Calculated properties

With GGA-PBEsol, we obtain for the band of the symmetric Ge-H stretch of GeH3 bonded to Ge (mixed with the symmetric Ge-H stretch of GeH3 bonded to Si; one mode per cell) at the reacting site after the step Ge2H6(g) → GeH3* + GeH3* (at two bonded surface atoms (bare Si and bare Ge)) on H-terminated Si(110) (apart from the reaction site) (1.3 nm² cell) (remark: not checked against measurements; the product may have lower forms) an out-of-plane IR intensity per cell of 42 km/mol.

Calculations on the band of the bend of NH bonded to Hf and Si (mixed with the Si-N stretch of NH bonded to Hf and Si; Hf-N stretch of NH bonded to Hf and Si; one mode per cell) at the reacting site after the step N-H* + HfCl4 → N-HfCl3* + HCl on amorphous Si3N4 with 4.3 NH2 and 4.3 NH per nm² (1.2 nm² cell) with GGA-PBEsol (remark: not checked against measurements; one small patch, and a learned potential made the glass; the product may have lower forms; rough, from few k-points) yield an I_IR per cell (in-plane, x + y) of 92 km/mol.

With rev-vdW-DF2, we obtain for the band of the bend of OH bonded to Si (mixed with the Si-O stretch of OH bonded to Si; motion of the slab's own bonds; the 3rd highest in wavenumber of 3 such; 3 modes per cell) at the reacting site after the step O-H* + RuCpEt(CO)2 → O-Ru(C5H5)(CO)2* + C2H6 on SiO2(101) (α-cristobalite, 4.9 single silanols/nm²) (1.6 nm² cell) (remark: not checked against measurements; the product may have lower forms) an out-of-plane IR intensity per cell of 25 km/mol.

Calculations on the band of the rock of CH2 bonded to Al and C (mixed with the Al-O stretch of OH bonded to Al and Hf; bend of OH bonded to Al and Hf; the higher in wavenumber of 2 such; one mode per cell) at the reacting site after the step O-H* + AlEt3 → O-AlEt2* + C2H6 on hydroxylated (-111) surface of monoclinic HfO2 with 2.3 terminal OH/nm² and 2.3 bridging OH/nm² (1.3 nm² cell) with GGA-PBEsol (remark: not checked against measurements; the product may have lower forms; rough, from few k-points) yield an I_IR per cell (in-plane, x + y) of 85 km/mol.

Calculations on the band of the scissor of AsH2 bonded to Si (one mode per cell) at the reacting site after the step AsH3(g) → AsH2* + H* (at the two atoms of one dimer (bare Si and bare Si)) on Si0.75Ge0.25(001)-2×1 (clean) (2.4 nm² cell) with GGA-PBEsol (remark: not checked against measurements; the product may have lower forms) yield an out-of-plane IR intensity per cell of 0.5 km/mol.

With r²SCAN+rVV10, we obtain for the band of the antisymmetric N-C stretch of CH3 bonded to N (mixed with the rock of CH3 bonded to N; one mode per cell) at the reacting site after the step SiMe3(NMe2) → SiMe3* + NMe2* on half a monolayer of O in threefold-hollow sites on W(110), 2×1 (1.1 nm² cell) (remark: not checked against measurements; the product may have lower forms) an out-of-plane IR intensity per cell of 0.1 km/mol.

With r²SCAN+rVV10, we obtain for the band of the bend of OH bonded to two La (mixed with the bend of OH bonded to three La; the 2nd highest in wavenumber of 3 such; one mode per cell) at the reacting site before the step O-H* + MoO2Cl2 → O-MoO2Cl* + HCl on hydroxylated hexagonal La2O3(0001), with 10.0 OH per nm² (1.2 nm² cell) (remark: not checked against measurements; one of several forms of this termination) an out-of-plane IR intensity per cell of 24 km/mol.

Calculations on the band of the antisymmetric deformation of CH3 bonded to Si (mixed with the umbrella of CH3 bonded to N; antisymmetric deformation of CH3 bonded to N; 5 modes per cell) at the reacting site after the step SiMe2(NMe2)2 → SiMe2(NMe2)* + NMe2* on clean α-Al2O3(0001) surface (1.4 nm² cell) with r²SCAN+rVV10 (remark: not checked against measurements; other bonds also changed, which the equation doesn't show; the product may have lower forms) yield an out-of-plane IR intensity per cell of 1.9 km/mol.

Calculations on the band of the symmetric Rh-F stretch of F bonded to three Rh (one mode per cell) at the reacting site before the step F* + BF2* → BF3 (earlier: BF3 dissociates at its bond to F) on bare Rh(111) (1.0 nm² cell) with rev-vdW-DF2 (remark: not checked against measurements) yield an out-of-plane IR intensity per cell of 4.3 km/mol.

Calculations on the band of the rock of CH3 bonded to Al (the higher in wavenumber of 2 such; 2 modes per cell) at the reacting site after the step O-H* + AlMe3 → O-AlMe2* + CH4 on a-InGaZnO4 surface at a coverage of 6.9 OH/nm² (1.2 nm² cell) with GGA-PBEsol (remark: not checked against measurements; one small patch, and a learned potential made the glass; the product may have lower forms; rough, from few k-points) yield an I_IR per cell (in-plane, x + y) of 250 km/mol.

With GGA-PBEsol, we obtain for the band of the bend of NH bonded to Al and Hf (mixed with the Al-N stretch of NH2 bonded to Al; the higher in wavenumber of 2 such; one mode per cell) at the reacting site after the step N-H* + N-Hf(NH2)3* → (N)2Hf(NH2)2* + NH3 (earlier: HfCl4 binds at N-H and loses Cl as HCl, then NH3 replaces the grafted group's Cl with NH2, releasing HCl (three times)) on (NH2 + H)/AlN(10-10) at full coverage (one NH2 atop each surface Al, one H atop each surface N) (0.9 nm² cell) (remark: not checked against measurements; the product may have lower forms; rough, from few k-points) an I_IR per cell (in-plane, x + y) of 620 km/mol.

With r²SCAN+rVV10, we obtain for the band of the C-H stretch of CH3 bonded to N (the 3rd highest in wavenumber of 5 such; one mode per cell) at the reacting site after the step Hf(NMe2)4 → Hf(NMe2)3* + NMe2* on clean Ru(0001) (1.0 nm² cell) (remark: not checked against measurements; the product may have lower forms) an out-of-plane IR intensity per cell of 0.6 km/mol.